* tetragonal (P42/nmc) phase of HfO2 doped with Y on 12.5% of cation sites, with 3.12% of the O sites vacant for charge compensation, clamped to the polar phase's (111) plane at -2% biaxial strain, in its own lowest orientation, one quasi-random Hf28Y4O62 cell: r2SCAN+rVV10 (remark: the tetragonal cell is distorted, and is tetragonal only on average) effective CN of Y 7.7, mean bond length around Y 2.321 Å, effective CN of Hf 6.8, mean bond length around Hf 2.133 Å, effective CN of O 3.5, mean bond length around O 2.150 Å